DFT (r2SCAN) run on W6RuC7 (P-6m2, no. 187) finished: density = 14.79 g/cm³, energy above competing phases = 112 meV/atom, cohesive energy = 7.71 eV/atom, states at Fermi level = 0.22 per eV per atom
r2SCAN+rVV10 run on Y6C2N (C2/m, no. 12) finished: density = 4.76 g/cm³, energy above competing phases = 21 meV/atom, cohesive energy = 5.86 eV/atom, states at Fermi level = 0.54 per eV per atom
DFT (r2SCAN) run on ScZrCo2 (Fm-3m, no. 225) finished: density = 6.60 g/cm³, energy above competing phases = -8 meV/atom, cohesive energy = 5.12 eV/atom, states at Fermi level = 0.41 per eV per atom
DFT (r2SCAN) run on Al5MoO9 (P-3, no. 147) finished: density = 4.66 g/cm³, energy above competing phases = 19 meV/atom, cohesive energy = 6.33 eV/atom
DFT (r2SCAN) run on In3Sn4O12 (R3, no. 146) finished: density = 7.17 g/cm³, energy above competing phases = 82 meV/atom, cohesive energy = 4.62 eV/atom, states at Fermi level = 0.06 per eV per atom
DFT (r2SCAN) run on pentatitanium trisilicide (P63/mcm, no. 193) finished: density = 4.38 g/cm³, energy above competing phases = -37 meV/atom, cohesive energy = 5.48 eV/atom, states at Fermi level = 0.49 per eV per atom; vs experiment: density 4.36 g/cm³ (hexagonal)
DFT (r2SCAN) run on Cu2Mg11S12 (R-3m) finished: density = 3.01 g/cm³, energy above competing phases = 14 meV/atom, cohesive energy = 3.97 eV/atom
DFT-PBEsol run on Nb2IrB2 (Cmmm, no. 65) finished: density = 11.27 g/cm³, energy above competing phases = 65 meV/atom, states at Fermi level = 0.46 per eV per atom
DFT (r2SCAN) run on Ge2SiAs4 (I-4, no. 82) finished: density = 4.90 g/cm³, energy above competing phases = 66 meV/atom, cohesive energy = 3.43 eV/atom
DFT-PBEsol run on Ir4BeZn2Ga (P4/mmm) finished: density = 15.84 g/cm³, energy above competing phases = 53 meV/atom, states at Fermi level = 0.63 per eV per atom
DFT (r2SCAN) run on Sc6In2O (Fm-3m, no. 225) finished: density = 4.73 g/cm³, energy above competing phases = 24 meV/atom, cohesive energy = 4.58 eV/atom, states at Fermi level = 0.72 per eV per atom
DFT (r2SCAN) run on niobium(III) nitride (P-62m, no. 189) finished: density = 7.75 g/cm³, energy above competing phases = -103 meV/atom, cohesive energy = 6.95 eV/atom, states at Fermi level = 0.12 per eV per atom; vs experiment: NbN (hexagonal): density 8.4 g/cm³; NbN (phase not stated): cohesive energy 7.51 eV per atom
DFT (r2SCAN) run on Tl7Ca2Cd12Te9F17 (P-4m2, no. 115) finished: density = 6.38 g/cm³, energy above competing phases = 38 meV/atom, cohesive energy = 3.18 eV/atom
DFT (r2SCAN) run on L12 VCo3 finished: density = 8.73 g/cm³, energy above competing phases = 42 meV/atom, cohesive energy = 4.75 eV/atom, states at Fermi level = 0.66 per eV per atom
DFT (r2SCAN) run on NbO-type tungsten mononitride finished: density = 14.29 g/cm³, energy above competing phases = -14 meV/atom, cohesive energy = 6.86 eV/atom, states at Fermi level = 0.26 per eV per atom; vs experiment: WN (hexagonal, P-6m2): density 15940 kg/m³
DFT (r2SCAN) run on ZrNbGa2Al4 (P4mm, no. 99) finished: density = 5.44 g/cm³, energy above competing phases = 67 meV/atom, cohesive energy = 4.47 eV/atom, states at Fermi level = 0.21 per eV per atom
DFT (r2SCAN) run on ZnGa2GeP4 (I-42m, no. 121) finished: density = 4.15 g/cm³, cohesive energy = 3.47 eV/atom
DFT (r2SCAN) run on Ca4Bi2O9 (R-3c) finished: density = 5.17 g/cm³, energy above competing phases = 68 meV/atom, cohesive energy = 4.76 eV/atom
DFT (r2SCAN) run on Na4Mg3CdZn4Al4S16 (I-4) finished: density = 2.73 g/cm³, energy above competing phases = 37 meV/atom, cohesive energy = 3.72 eV/atom
r2SCAN+rVV10 run on MgInF3 (Pm-3m) finished: density = 4.89 g/cm³, energy above competing phases = 93 meV/atom, cohesive energy = 4.41 eV/atom
r2SCAN+rVV10 run on Ba3ReN4Br (Pnma, no. 62) finished: density = 6.19 g/cm³, energy above competing phases = -93 meV/atom, cohesive energy = 5.23 eV/atom
r2SCAN+rVV10 run on tetrafluorodiborane (P21/c, no. 14) finished: density = 2.17 g/cm³, energy above competing phases = 139 meV/atom, cohesive energy = 5.19 eV/atom; vs experiment: density 1.92 g/cm³ (monoclinic, calculated from unit cell)
DFT (r2SCAN) run on ErHf2Os3 (P4/mmm, no. 123) finished: density = 17.21 g/cm³, energy above competing phases = 40 meV/atom, states at Fermi level = 0.28 per eV per atom
DFT (r2SCAN) run on NH4Lu2Be2F11 (R3, no. 146) finished: density = 4.54 g/cm³, cohesive energy = 5.08 eV/atom